{"formula": "monoclinic Ag3 Al2 Cu2 Ni1", "sg": "Pm, monoclinic", "xc": "EAM (force field)", "volume [Å³/atom]": 15.3}
{"formula": "Ti2Pd2Ag", "case": "(100) film, about 15 Å thick (on the ordered crystal's own axes), with Au for the outermost Pd", "xc": "HISS", "calculated band gap [eV]": 0.00}
{"formula": "tetragonal Fe3 Mn2 Ni2 Pd3", "sg": "P4mm, tetragonal", "case": "(110) surface plane, slab thickness = 3.8 Å", "xc": "HSE", "remark": "not the ground state", "magnetic moment [μB/atom]": 2.16}
{"formula": "orthorhombic aluminum(II) oxide (AlO)", "sg": "Immm, orthorhombic", "xc": "GGA-PBEsol", "lattice constant a [Å]": 3.223, "lattice constant b [Å]": 3.741, "lattice constant c [Å]": 8.321, "density [g/cm³]": 2.846, "mean distance to the nearest neighbour [Å]": 1.893, "mean distance from Al to its 4 nearest neighbours [Å]": 1.926}
{"formula": "trigonal ordered Cd0.125Zn0.875O", "sg": "P3m1, trigonal", "case": "neutral Zn vacancy (V_{Zn}) (site 6 of 7), 64-atom supercell", "xc": "r²SCAN", "remark": "doubtful: the moment doesn't fit the electron count, so bands are partly filled on this k-mesh", "net spin moment of the cell [μB]": 1.708, "largest spin moment on one atom [μB]": 0.357}
{"formula": "rhombohedral Au1 La1 S1 Te1", "sg": "R-3m, rhombohedral", "case": "2D sheet, 2L", "xc": "vdW-DF", "density of states within about 0.2 eV of the Fermi level [states/eV per atom]": 0.033}
{"formula": "cubic Co1 Ga1 Ru1 Zr1", "sg": "F-43m, cubic", "case": "(110) surface plane, slab thickness = 6.5 Å", "xc": "GGA-PBEsol", "remark": "doubtful", "density of states within about 0.2 eV of the Fermi level [states/eV per atom]": 0.824}
{"formula": "monoclinic zirconium(IV) sulfide (ZrS2)", "sg": "P21/m, monoclinic", "case": "(100) surface plane, slab thickness = 9.6 Å", "xc": "optB88-vdW", "electron affinity [eV]": 5.15}